Simulation summary

Q: What does PBEsol give for CdPb$_3$Te$_4$ (space group C2/m, #12) (remark: doubtful)?
A: The total (electronic + ionic) dielectric constant is 120.8.

Task: estimate the r2SCAN result for ordered Mg$_{0.75}$Cd$_{0.25}$Se (space group R$\bar{3}$m, #166) (remark: without LO-TO splitting).
Answer: highest-frequency Γ mode without LO–TO splitting 322 cm⁻¹

Q: What does TM give for AlInSrTe$_4$ (space group P4/nbm, #125)?
A: The computed direct band gap is 1.289 eV.

Task: estimate the r2SCAN result for SnRaLiNaSe$_4$ (space group I$\bar{4}$, #82) (remark: doubtful).
Answer: CBM effective mass 0.60 m_e

Task: estimate the HSE06 result for In$_3$Pd$_2$ (space group P$\bar{3}$m1, #164) (uniaxial [0001] strain of +2.4%).
Answer: density of states N(E) averaged over approximately E$_F$ ± 0.2 eV 0.244 states/eV per atom and σ$_{uniaxial}$ (tensile > 0) 2.270 GPa

Task: estimate the PBEsol result for NaLiH2Se2 (space group P1).
Answer: highest Γ-point phonon frequency of the simulation cell 2265 cm⁻¹ and enthalpy of mixing ΔH$_{mix}$ from the Cc end members LiHSe and NaHSe -1.947 meV atom⁻¹

Task: estimate the LDA result for Al$_2$RhCu (space group P4/mmm, #123).
Answer: volume 12.8 Å³ per atom

Task: estimate the r2SCAN result for Sr$_3$S$_2$Se (space group P$\bar{3}$m1, #164).
Answer: θ$_D$ from the mean sound velocity 313.8 K

Q: What does PET-MAD-S 1.6+D3(BJ) (machine-learned potential) give for Cs2CaH2F2 (space group I4/mmm) (at 4 GPa) (remark: without LO-TO splitting)?
A: The highest-frequency Γ mode without LO–TO splitting is 1141 cm⁻¹.

Task: estimate the HSE06 result for ScYO$_4$ (space group Cm, #8) (9 GPa).
Answer: computed direct band gap 5.762 eV

Q: What does r2SCAN give for Ti2Zr2N3 (space group C2/m)?
A: The mass per unit volume is 6.226 g/cm3, the average nearest-neighbour interatomic distance is 2.132 angstrom, the unit-cell parameter a is 10.19 angstrom, the b-axis lattice constant is 3.084 angstrom, the c-axis length is 5.499 angstrom and the conventional unit-cell parameter β is 98.70 degrees.

Q: What does LDA give for GeSi2 (space group I41/amd) (+1.6% biaxial strain in the (001) plane) (remark: doubtful: the gap is so narrow that the bands may be crossed or inverted)?
A: The computed direct band gap is 0.136 eV.

Q: What does LDA give for InNiPdSc (space group F$\bar{4}$3m, #216)?
A: The lowest zone-center optical phonon frequency (negative if imaginary) is 109.6 cm⁻¹.

Task: estimate the r²SCAN+SOC result for ZnAu$_2$LaSi (space group I$\bar{4}$m2, #119).
Answer: formation energy -0.67 eV per atom

Q: What does PET-OMat-S (machine-learned potential) give for ZrAu2Al (space group P63/mmc)?
A: The volume is 18.8 Å³ per atom.

Task: estimate the BEEF-vdW result for MoTaSe$_2$Te$_2$ (space group P3m1, #156) (-1.6% equibiaxial strain in (0001)).
Answer: density of states N(E) averaged over approximately E$_F$ ± 0.2 eV 0.521 states/eV per atom, strain energy E$_s$ 6.929 meV atom⁻¹ and average in-plane stress (tensile positive) -2.626 GPa